Calculated properties

interfacial O-vacancy–NH complex at the monoclinic HfO₂(001)/amorphous SiO₂ interface, 2.0 Å into the amorphous SiO2 from interface 1 by HISS (remark: one site in one model; includes a wider rearrangement of the stack; the same calculation in HSE06 missed its lab check) -> CTL (+4/+3) relative to the m-HfO₂ VBM 0.98 eV